otherwise clean α phase of the c(4×4) reconstruction of GaAs(001), reaction H2(g) + CH3* → H* + CH4(g) (exchange with a surface group; the molecule's H atom bonds to the surface group's C atom, and the rest of the molecule stays on the surface) at a surface Ga atom, H adsorbed on an adjacent As atom, dimer at the centre of its block, A = 1.28 nm² by transition-state theory on rev-vdW-DF2//r²SCAN+rVV10 (remark: not checked against measurements) -> decadic logarithm of the rate per available site in 1/s, from the gas phase over the barrier, at 1 Torr and 400 °C -8.7
a-In–Ga–Zn–O with cation ratio In:Ga:Zn = 3:1:1, O atom (neighbours Ga at 1.81 Å (which has 4 O), Zn at 1.99 Å (4 O), In at 2.17 Å (5 O); 2.47 Å from the defect) at an O vacancy (charge +2; the missing O was bonded to 2 In, 1 Ga and 1 Zn; nearest metals Zn at 2.3 Å, In at 2.5 Å, In at 2.7 Å, Ga at 2.9 Å and In at 3.1 Å) by r2SCAN meta-GGA (remark: such values missed their lab check; a learned potential made the glass) -> ¹⁷O quadrupole coupling C_Q (eQV_zz/h) -4.02 MHz, quadrupolar asymmetry 0.73
reaction Ru(hfac)2(CO)2* → Ru(hfac)(CO)2* + hfac* on Ru(0001) precovered with 15.7 Zn per nm², 1.59 nm² cell, hfac: hexafluoroacetylacetonate by rev-vdW-DF2 (remark: DFT didn't follow the whole path) -> Ru–O distance in the transition state, breaking bond 2.09 Å, TS imaginary mode frequency with a frozen slab (absolute value) 53 cm-1, Bader charge on the adsorbate in the transition state (net) -0.58 e, ZPE correction to E<sub>a</sub>,fwd -0.09 eV
zinc-blende GaP in F-43m, Rh on Ga's site, net spin 3 μB at charge -1 and 2 μB at charge -2 by DD-r²SCAN -> mass-weighted displacement ΔQ between charge states -1 and -2 2.28 amu^½ Å, max. atomic displacement, -1/-2 0.13 Å